DFT results

bare Cu(111), surface Cu atom (bonded to 9 Cu, and to O of the adsorbate; 0.1 Å above the adsorbate-free surface's top heavy atom; one of 2 alike) beside intact adsorbed SiMe2(OMe)2, coverage 1.14 per nm² by r2SCAN ΔSCF on r2SCAN+rVV10 geometries (remark: its lab check passed, but had no case like this) -> binding energy of the Cu 2p3/2 photoemission line (zero at the Fermi level, calibrated using one measured line) 932.46 eV, Cu 2p3/2 core-level shift with respect to the substrate line -0.34 eV, Cu 2p3/2 initial-state shift vs. the substrate line -0.42 eV, relaxation contribution to the Cu 2p3/2 chemical shift with respect to the substrate peak 0.08 eV
clean Cu2O(111), surface Cu atom (bonded to O; 3.0 Å below the adsorbate-free surface's top heavy atom; one of 3 alike) beside reacted GaEt3 (split into C4H10Ga (on O) and C2H5CuO (with CuO from the slab, with no bond to the surface)), coverage 0.81 per nm² by HSE06 ΔSCF on r2SCAN+rVV10 geometries (remark: its lab check passed, but had no case like this; another termination may be more stable; the surface is metastable, as it has a lower form; includes a rearrangement of the slab; its calibration, in a metal, may not carry over; other products may be lower; less sure for a transition metal in a compound) -> BE(Cu 2p3/2) relative to E_vac of the surface prior to adsorption (single-line experimental calibration) 937.43 eV